{"formula": "underdense amorphous InGaZnO4 of density 5.53 g/cm³", "case": "In atom (bonded to 5 O; 3.79 Å from the defect) at an O vacancy holding one H (charge -1; as H on metal; the missing O was bonded to 1 Ga and 2 Zn; nearest metals Zn at 1.8 Å, Zn at 2.5 Å, Ga at 2.7 Å, Zn at 3.4 Å and Ga at 3.8 Å)", "xc": "LAK on r2SCAN geometries", "remark": "such values missed their lab check, which had only other elements; a learned potential made the glass; metals trap two of the electrons, and in HSE06 such forms are almost never as stable as charge +1", "C_Q(¹¹⁵In) [MHz]": -262}